Simulation summary

| compound | symmetry | system | method | workfunction [eV] | lab value |
|---|---|---|---|---|---|
| HfAl | #62 | (011) facet | r²SCAN | 4.2 | - |
| NbCrSi | P-62m | (20-21) surface | r²SCAN | 4.3 | - |
| MgAu₂Ga | #194 | (112̄2) facet | r2SCAN+rVV10 | 4.3 | - |
| Nd₃TiSb₅ | #193 | (112̄0) facet | r²SCAN | 3.6 | - |
| VOs | #221 | (110) facet | r²SCAN | 4.8 | - |
| Cr₄Re | #87 | (121) facet | r²SCAN | 4.9 | - |
| Ti2ZnN | P63/mmc | (10-10) surface | GGA-PBEsol | 3.5 | - |
| MgNi2P | Pnma | (211) surface, no spin | r²SCAN | 4.2 | - |
| Dy₂PdGe | #11 | (100) facet | r²SCAN | 3.1 | - |
| Nd₂Rh₄In₃ | #64 | (101) facet | r²SCAN | 4.1 | - |
| HfMoAl | #63 | (100) facet | r²SCAN | 3.9 | - |
| LuPt₂Si | #62 | (301) facet | GGA-PBEsol | 4.4 | - |
| SrCu | #221 | (110) facet | r2SCAN+rVV10 | 2.7 | - |
| TaRhSi | #62 | (112) facet | r²SCAN | 4.7 | - |
| CaPd4Sb2 | P42/mnm | (100) surface | r²SCAN | 3.2 | - |
| Pd₅GaAs | #123 | (001) facet | r²SCAN | 5.2 | - |
| Ta₂Mn₃Ru | #194 | (101̄0) facet | r²SCAN | 4.1 | - |
| Sc₂PdGe | #225 | (110) facet | r²SCAN | 3.7 | - |
| Mn₂Ir | #65 | (131) facet | r²SCAN | 4.8 | - |
| Zr6Mn7 | C2/m | (112) surface | r²SCAN | 3.6 | - |
| NiCuBi₂ | #164 | (112̄1) facet, treated as non-magnetic | r²SCAN | 4.3 | - |
| UNbC₂ | #166 | (101̄4) facet | r²SCAN | 2.9 | - |
| L12 ZrAl3 | Pm-3m | (111) surface | r2SCAN+rVV10 | 4.5 | ZrAl3 (phase not stated): work function 3.31 eV (1400 K, approximate) |
| Dy₃Cu₆Sn₅ | #71 | (031) facet | r2SCAN+rVV10 | 3.8 | - |